First-principles data

At the r²SCAN+rVV10 level, the reaction HfCp2Me2 → C12H15Hf* + H* (by C-H scission; HfCp2Me2 = bis(cyclopentadienyl)dimethylhafnium) at a full inhibitor layer of acetylacetone (enol) (bound by Hacac → C5H7O2* + ½ H2; 2.5 per nm²) on clean ruthenium (0001) surface (1.57 nm² supercell) (remark: the inhibitors move aside, over an unknown barrier) shows a reacting C-H distance at the transition state of 1.55 Å, a reacting H-Ru distance at the transition state of 1.64 Å and a reacting C-Ru distance at the transition state of 2.10 Å.